RPBE on r²SCAN+rVV10 geometries run on Hf (single atom) / free-standing 1L h-BN with one V_N (remark: the same calculation in r2SCAN+rVV10 missed its lab check; a lower state that displaces an atom of the sheet isn't counted) finished: E_ads at the most favorable site, referenced to the isolated atom, positive for binding = 3.14 eV, energy change from an adatom on the pristine sheet to the most stable site = -3.02 eV
LAK on r²SCAN geometries run on non-crystalline In-Zn oxide of metal composition In:Zn = 1:1, O atom (bonded to 3 In and 1 Zn; 2.85 Å from the defect) at interstitial H (charge -1; as H on metal; nearest metals In at 1.7 Å, In at 1.9 Å, In at 2.7 Å, In at 2.8 Å and In at 3.4 Å) (remark: such values missed their lab check; a learned potential made the glass; usually not the lowest form at this charge; the sign means little, as η is near 1) finished: C_Q(¹⁷O) = -2.37 MHz
PBE0-D3(BJ) run on gaseous SiF3(dmp), dmp: 3-dimethylaminopropyl finished: molecular dipole = 5.47 D, highest occupied molecular orbital (HOMO) energy = -7.84 eV, computed E_gap (HOMO-LUMO) = 7.45 eV, ZPE = 471.7 kJ mol⁻¹, S⦵(298 K) = 431 J/(mol K), harmonic ν̃ of the most intense IR band = 796 cm⁻¹
r²SCAN on r²SCAN+rVV10 geometries run on a free-standing (001) film of 6 cation layers cut from polar orthorhombic (Pca21) Hf0.5Zr0.5O2, polar axis c, Hf and Zr in alternate planes, 1×2 cell, with 2 × (OH⁻ added on the positive face and H⁺ added on the negative face), doped with 2 N for O and 1 O vacancy per 53 Å² cell, dopants in the middle layers (remark: not checked against measurements; includes the doped film's leaving its phase; sensitive to the arrangement of H; its sign can depend on which middle layer the dopants took) finished: doping-induced shift of the vacuum level at the positive polar face relative to that at the negative polar face = -1.82 eV
harmonic transition-state theory on r²SCAN+rVV10//rev-vdW-DF2 run on the reaction cyclo[CH(SiH2)CHCHCHCH]* → (Cp)* + SiH2* on Si-terminated tetragonal MoSi2(112) (remark: the same calculation in rev-vdW-DF2 missed its lab check on barriers; the surface itself rearranges; no saddle, as the path falls straight to the products) finished: lg(k_fwd/s⁻¹) at 200 °C = 3.9, lg(k_fwd/s⁻¹) at 300 °C = 5.9, lg(k_fwd/s⁻¹) at 400 °C = 7.3, log10 of the backward rate constant in site⁻¹ s⁻¹ at 300 °C and unit coverages = 7.1
r2SCAN meta-GGA run on substitutional Mo on the Ta site in amorphous Ir45Ta55, mean over sites (remark: not checked against measurements; a learned potential made the glass; only 2 sites gave a value) finished: E_sub (vs. bulk Mo and bulk Ta) = 0.21 eV
r2SCAN meta-GGA run on amorphous In-Ga oxide (In:Ga = 3:1), In atom (with a share of the trapped electrons; neighbours O at 2.15, 2.15, 2.16, 2.30 and 2.44 Å; nearest metal In at 3.12 Å; 4.74 Å from the defect) at interstitial H (charge -1; as a hydroxyl; nearest metals In at 2.6 Å, In at 2.6 Å, In at 3.2 Å, Ga at 3.2 Å and In at 3.3 Å) (remark: such values missed their lab check, which had only other elements; a learned potential made the glass; it may ionize in a larger cell; metals trap two of the electrons, and in HSE06 such forms are almost never as stable as charge +1; the sign means little, as η is near 1) finished: ¹¹⁵In quadrupolar coupling constant C_Q = -99 MHz, EFG asymmetry parameter η = 0.91
ωB97X-D3(BJ) run on gas-phase reaction HfCl4 + cyclo[NHSiH2NHSiH2] → Hf(cyclo[NSiH2NHSiH2])Cl3 + HCl, second reactant: a molecular model of a silazane ring of two Si; surface modeled: silicon nitride (remark: a structure keeps a stray imaginary mode) finished: entropy of the singlet transition state relative to the separated reactants at 298 K and 1 bar = -160.6 J/(mol K), ΔZPE‡ (singlet, relative to separated reactants) = -6.8 kJ mol⁻¹